Formula  System  Theory  Bond length d(Pb–N) to the ligand's ring donor atom [Å]  Shortest Pb–Ow bond distance [Å]  Maximum Pb–O(water) bond length [Å]
dication [Pb(C2H3N3)(H2O)5]²⁺ in water  distorted pentagonal pyramidal, singlet, ligand bound by 1 ring N, protonated at ring N; ligand, in any protonation state: 1,2,4-triazole  B3LYP-D4/C-PCM with no outer waters  2.461  2.654  2.716